Q: What does r²SCAN with HSE06 band edges give for interstitial O in YAl3N4 (Cm) (an ordered alloy) (remark: a lower state may be missing; a further charge may be stable)?
A: The highest thermodynamically stable charge state is 0.00 e and the minimum stable charge state is -2 e.

Task: estimate the CCSD(T)//PBE0-D3(BJ) result for the gas-phase reaction AlEt2Cl + NH3 → AlEt2(NH2) + HCl (remark: not checked against measurements).
Answer: heat of reaction at 298 K (ΔH, negative if exothermic) 71.2 kJ/mol

Q: What does scalar-relativistic r²SCAN give for a two-atom system of uncharged Fe and Sn in free space (lowest electronic state found, the interaction energy over the bare nuclei's repulsion) (remark: not checked against measurements)?
A: The ratio of the interatomic potential to the unscreened nuclear Coulomb repulsion at 0.7 Å is 0.0231, the ratio of the interatomic potential to the unscreened nuclear Coulomb repulsion at 0.8 Å is 0.0161, the ratio of the interatomic potential to the unscreened nuclear Coulomb repulsion at 0.9 Å is 0.0116, the ratio of the interatomic potential to the unscreened nuclear Coulomb repulsion at 1 Å is 0.00838, the ratio of the interatomic potential to the unscreened nuclear Coulomb repulsion at 1.1 Å is 0.00596 and the ratio of the interatomic potential to the unscreened nuclear Coulomb repulsion at 1.2 Å is 0.00418.

Task: estimate the scalar-relativistic Hartree-Fock result for a two-atom system of uncharged Cl and Mo in free space (lowest electronic state found, classical scattering by the repulsive part of the potential, by centre-of-mass energy) (remark: not checked against measurements).
Answer: diffusion cross section at 100 eV 4.05 Å², diffusion cross section at 300 eV 2.44 Å², diffusion cross section at 1000 eV 1.23 Å² and diffusion cross section at 3000 eV 0.588 Å²

Task: estimate the r²SCAN+rVV10 result for the MoN(0001)/w-Ga0.67Sc0.33N(0001)/MoN(0001) junction in short circuit with Mo termination of both electrodes (8 cation planes thick, ordered alloy with zigzag chains of the rarer cation, NiAs-type MoN strained to fit the film, single domain, at the interface that the polarization points toward) (remark: not checked against measurements; an interface reacted; the film reconstructed here).
Answer: height of the first electrode layer above the film's outermost cations 2.65 Å, vertical buckling in the electrode's terminating layer at the interface 0.08 Å, areal Bader charge density of the nearer half of the electrode 8.25 e/nm², average net Bader charge of the outermost N in the film -1.27 e and maximum height of the film's N atoms above its outermost cation plane 1.43 Å

Q: What does r²SCAN-D4//PBE0-D3(BJ) give for the gas-phase reaction SiH2I2 + NH3 → SiH2I(NH2) + HI (remark: not checked against measurements; the saddle lies below the separated products; the barrier from the reactants' complex may be much higher)?
A: The single-step enthalpy barrier at 298 K from separated reactants is 0.7 kJ/mol.

Q: What does DFT (r2SCAN) give for W on the Ta site in tantalum monocarbide (Fm-3m)?
A: The Bader charge on W is 1.63 e, the W site moment, m(W) is 0.0 μB, the relaxation volume ΔV_rel is -1.5 Å^3 and the closest W-C contact is 2.22 Å.

Task: estimate the transition-state theory on rev-vdW-DF2//r²SCAN+rVV10 result for bis(ethylcyclopentadienyl)ruthenium adsorbed on a full inhibitor layer of pentanenitrile (bound by BuCN → C5H8N* + ½ H2; 2.5 per nm²) on Ru(0001) (clean surface) (1.57 nm² cell) (remark: not checked against measurements; with estimated vibrations).
Answer: Arrhenius parameter Ea of molecular desorption at 250 °C 0.66 eV, log10 of the rate constant for non-dissociative desorption in s⁻¹ at 150 °C 10.4, log10 of the rate constant for non-dissociative desorption in s⁻¹ at 250 °C 11.9 and log10 of the rate constant for non-dissociative desorption in s⁻¹ at 350 °C 12.9